DFT results

According to r²SCAN, Na<sub>2</sub>NbPN<sub>4</sub> (I-4, #82) has an average QTAIM charge of Na of 0.86 e, an average QTAIM charge of Nb of 2.39 e, an average QTAIM charge of P of 3.57 e and an average QTAIM charge of N of -1.92 e. At the r²SCAN+rVV10 shifted to the HSE06 gap level, Tl<sub>2</sub>MnHf<sub>2</sub>Se<sub>6</sub> (C2/m, #12) shows a n(589 nm) at 13° from c of 3.57, a refractive index for 589 nm light polarised at an angle of 40° to the a-axis of 3.72 and a principal refractive index at 589 nm (37° from b) of 3.83. According to r²SCAN, Mg<sub>3</sub>AgAu<sub>2</sub> (P4/mmm, #123) (remark: metallic, and in good metals electrons carry most of the heat) has an electronic thermal conductivity from the Wiedemann–Franz law at 300 K of 120 W/m·K, a K/μ of 2.47, a compressional wave velocity of 3.79 km s⁻¹, a transverse sound velocity of 1.94 km s⁻¹, a Debye velocity of 2.18 km s⁻¹, a Debye temperature (Θ<sub>D</sub>) of 249 K and a minimal lattice thermal conductivity (k<sub>min</sub>) of 0.63 W/m·K. According to r²SCAN, TiW (P2<sub>1</sub>/m, #11) has a plasma frequency ω<sub>p</sub> of 5.11 eV, a Fermi-surface rms average of v<sub>F</sub> of 4.14 ×10⁵ m/s, a ρ·λ of 8.35 ×10⁻¹⁶ Ω m², a smallest principal plasma frequency of 4.78 eV, a maximum plasma frequency of 5.61 eV and a ρ<sub>0λ</sub> along the best axis of 6.81 ×10⁻¹⁶ Ω m².